Calculated properties

## Si3Ge (P-4m2) with B on 1.04% of the Si sites (3.8×10²⁰ cm⁻³), ordered alloy, periodic array of neutral dopants, site beside 4 Si, at the undoped r2SCAN lattice, site symmetry -42m, no spin-orbit coupling
TASK on r²SCAN geometries results
remark: not checked against measurements; another form is close in energy, and other methods may prefer it
root-mean-square matrix element for hole scattering by dopants, multiplied by the cell volume, at wavevector transfer 0.49 Å⁻¹ and 0.25 eV from the band edge: 15 eV Å³